r²SCAN run on YSc2In3N6 (P4/mmm), Zr substituting for Y, 1 in 4 finished: substitution energy = -0.65 eV
PBEsol run on Ag3BrI2(010) (Imm2), 20.2 Å thin film finished: surface energy = 0.09 J/m2
r²SCAN+SOC run on AuBa2Ca (P4/mmm), neutral Au-site vacancy, 32-atom host supercell finished: density of states within about 0.4 eV of the Fermi level = 1.030 states/eV per atom
PET-OMAD-S (machine-learned potential) run on In2Rh3Y3 (P63/mcm), Sn incorporated on the In sublattice, sublattice concentration 1/8 finished: substitution energy = -0.28 eV
MACE-MPA-0 (machine-learned potential) run on LaIrAl3 (I4mm) (remark: without LO-TO splitting) finished: highest zone-center phonon frequency = 325 cm-1
r²SCAN run on As2Zn (P43212), Al incorporated on the Zn sublattice, sublattice concentration 1/16 finished: substitution energy = 0.44 eV
PBEsol run on GePd4 (Cmmm) (remark: without LO-TO splitting) finished: highest zone-center phonon frequency = 249 cm-1
MACE-MPA-0 (machine-learned potential) run on Fe2Si (P-3m1), Cd incorporated on the Si sublattice, sublattice concentration 1/12 finished: substitution energy = 3.27 eV